First-principles data

ordered Ta₀.₅Nb₁.₅VN₃ (101̄0) (space group P6̄2m), 8.7 Å film
functional: MS2
density of states N(E) averaged over approximately EF ± 0.2 eV: 0.617 states/eV per atom

Ti, (0001) film, about 9 Å thick, with Nb for the outermost Ti
functional: r²SCAN
density of states N(E) averaged over approximately EF ± 0.2 eV: 1.857 states/eV per atom

FeNiTe₂ (112̄0) (space group P3̄m1), 7.8 Å film
functional: GGA-PBE
remark: doubtful
density of states N(E) averaged over approximately EF ± 0.2 eV: 0.852 states/eV per atom

VW₂Ge₂Si₄ (010) (space group Fmmm), 8.0 Å film
functional: GGA-PBE
density of states N(E) averaged over approximately EF ± 0.2 eV: 0.674 states/eV per atom

Co2FeAl (space group Fm-3m), (110) surface, 8.0 Å film
functional: GGA-PBEsol
density of states N(E) averaged over approximately EF ± 0.2 eV: 0.727 states/eV per atom
spin polarization ratio near the Fermi energy: -22.73 %
largest single-site spin moment (m_max): 2.687 Bohr magnetons

InBi (space group P4/nmm)
functional: GGA-PBE
remark: doubtful
density of states N(E) averaged over approximately EF ± 0.2 eV: 0.281 states/eV per atom

Hg2CuTi-type Cr₂CoAl (110), 8.1 Å film
functional: GGA-PBE
remark: doubtful
density of states N(E) averaged over approximately EF ± 0.2 eV: 1.222 states/eV per atom

TiMoC (space group P3m1)
functional: GGA-PBE
density of states N(E) averaged over approximately EF ± 0.2 eV: 0.621 states/eV per atom
mean magnitude of the group velocity on the Fermi surface: 2.001 10⁵ m/s
elastic modulus C11: 396.9 GPa
elastic modulus C12: 148.6 GPa
elastic modulus C13: 113.3 GPa
elastic modulus C33: 395.2 GPa

TaW3Mo (space group Fmm2), (010) surface, 4.5 Å film
functional: GGA-PBEsol
remark: doubtful
density of states N(E) averaged over approximately EF ± 0.2 eV: 1.171 states/eV per atom

Ti₂VC₂N (space group I4mm)
functional: GGA-PBEsol
density of states N(E) averaged over approximately EF ± 0.2 eV: 0.425 states/eV per atom

NbO (110) (space group Pm3̄m), 6.9 Å film
functional: GGA-PBE
density of states N(E) averaged over approximately EF ± 0.2 eV: 0.769 states/eV per atom

HfNb2VC4 (space group R3m)
functional: r²SCAN
density of states N(E) averaged over approximately EF ± 0.2 eV: 0.398 states/eV per atom

HfSnSe₂Te₂ (space group P2/m), 2D sheet, 2 layers
functional: rVV10
remark: doubtful: the k-mesh, or the interpolation on it, may be too coarse
density of states N(E) averaged over approximately EF ± 0.2 eV: 0.352 states/eV per atom

Pt2CdSn (space group P-6m2)
functional: r²SCAN
density of states N(E) averaged over approximately EF ± 0.2 eV: 0.344 states/eV per atom
mean magnitude of the group velocity on the Fermi surface: 8.293 10⁵ m/s

Ru₃Co₄ (space group C2/m)
functional: GGA-PBE
density of states N(E) averaged over approximately EF ± 0.2 eV: 1.352 states/eV per atom

B31 NiSi (001), 5.5 Å film
functional: RPBE
density of states N(E) averaged over approximately EF ± 0.2 eV: 0.578 states/eV per atom

Bi₃Sb (space group Cm)
functional: GGA-PBEsol
remark: doubtful
density of states N(E) averaged over approximately EF ± 0.2 eV: 0.097 states/eV per atom

Ta3Ti (space group Cmmm), (010) surface, 7.0 Å film
functional: GGA-PBE
density of states N(E) averaged over approximately EF ± 0.2 eV: 1.603 states/eV per atom

HfTaC₂ (space group P4/mmm)
functional: GGA-PBE
density of states N(E) averaged over approximately EF ± 0.2 eV: 0.273 states/eV per atom
mean magnitude of the group velocity on the Fermi surface: 7.866 10⁵ m/s

In (space group Fm-3m), (001) surface, 14.4 Å film
functional: GGA-PBE
density of states N(E) averaged over approximately EF ± 0.2 eV: 0.424 states/eV per atom

NaAlSi, (100) film, about 8 Å thick, with Mg for the outermost Al
functional: GGA-PBEsol
density of states N(E) averaged over approximately EF ± 0.2 eV: 0.538 states/eV per atom

OsSb2, (100) film, about 9 Å thick, with As for the outermost Sb
functional: GGA-PBEsol
density of states N(E) averaged over approximately EF ± 0.2 eV: 0.589 states/eV per atom

TiCo₂Hg (110) (space group Fm3̄m), 8.6 Å film
functional: GGA-PBE
density of states N(E) averaged over approximately EF ± 0.2 eV: 0.983 states/eV per atom

LaNi₂Ge₂ (100) (space group I4/mmm), 8.3 Å film
functional: DFT-LDA
remark: doubtful
density of states N(E) averaged over approximately EF ± 0.2 eV: 0.673 states/eV per atom

VNbSe₄ (100) (space group Cmmm), 8.7 Å film
functional: DFT-LDA
density of states N(E) averaged over approximately EF ± 0.2 eV: 0.598 states/eV per atom
spin polarization ratio near the Fermi energy: 12.24 %
largest single-site spin moment (m_max): 1.090 Bohr magnetons

TiSnSe₄ (space group Pmn2₁), 2D sheet, 1 layer
functional: r²SCAN
density of states N(E) averaged over approximately EF ± 0.2 eV: 0.202 states/eV per atom

Fe4Co (space group C2/c)
functional: revPBE
density of states N(E) averaged over approximately EF ± 0.2 eV: 1.307 states/eV per atom

AuIn (110) (space group P4/mmm), 7.8 Å film
functional: revPBE+D3(BJ)
remark: doubtful
density of states N(E) averaged over approximately EF ± 0.2 eV: 0.312 states/eV per atom

ordered Hf₀.₅Ti₀.₅GeSi (100) (space group C2), 6.5 Å film
functional: GGA-PBE
remark: doubtful
density of states N(E) averaged over approximately EF ± 0.2 eV: 0.581 states/eV per atom

LaRhSi₃ (100) (space group I4mm), 8.5 Å film
functional: GGA-PBEsol
density of states N(E) averaged over approximately EF ± 0.2 eV: 0.453 states/eV per atom

orthorhombic IrSi (100), 16.7 Å film
functional: r2SCAN+SOC
density of states N(E) averaged over approximately EF ± 0.2 eV: 0.526 states/eV per atom

HfRe₂ (101̄0) (space group P6₃/mmc), 13.6 Å film
functional: optB88-vdW
density of states N(E) averaged over approximately EF ± 0.2 eV: 0.764 states/eV per atom